Simulation summary

| Compound | Space group | Case | Theory | Remark | Spectral reflectance at 589 nm [%] | Index of refraction n for 589 nm light | Optical extinction coefficient at a wavelength of 589 nm | Index of refraction n for 193 nm light | Optical extinction coefficient at a wavelength of 193 nm |
|---|---|---|---|---|---|---|---|---|---|
| TiNiCo2Al10 | I4/mmm | - | DFT-r2SCAN | - | 47.86 | 3.467 | 2.578 | 1.115 | 2.645 |
| BaCoSe<sub>2</sub>O<sub>8</sub> | C2/m | - | DFT-PBEsol | doubtful: the cell isn't fully relaxed | 14.26 | 2.206 | 0.112 | 1.843 | 0.508 |
| Pt3Al | P4/mbm | - | DFT-PBEsol | - | 59.27 | 4.159 | 3.773 | 1.896 | 1.702 |
| PbSi<sub>2</sub>C<sub>3</sub> | P3m1 | gallium substituting for silicon (site 1 of 4), 1 in 12 | v2-sregTM | - | 29.70 | 3.302 | 0.529 | 2.664 | 2.717 |
| Hf<sub>6</sub>TiMoC<sub>6</sub>N<sub>2</sub> | Imm2 | - | DFT-PBEsol | - | 34.12 | 2.753 | 1.622 | 2.146 | 2.063 |
| Y3AgZn2 | P4/mmm | - | DFT-PBEsol | - | 57.94 | 2.185 | 3.261 | 1.416 | 2.098 |
| ZrVB4 | P6/mmm | - | revTPSS | - | 50.67 | 2.705 | 2.865 | 2.331 | 1.756 |
| Cu3PS4 | I-42m | Ge substituting for P, 1 in 4 | DFT-PBEsol | - | 30.59 | 3.264 | 0.794 | 2.320 | 1.696 |